Simulation summary

| Formula | Space group | Theory | Result |
|---|---|---|---|
| Al2V5W | P-4m2 | r²SCAN | density of states at the Fermi energy including spin-orbit interaction 1.12 per eV per atom; cohesive energy including spin-orbit coupling 4.91 eV/atom |
| LiSi2Th2 | P4/mbm | r²SCAN | density of states at the Fermi energy including spin-orbit interaction 0.21 per eV per atom |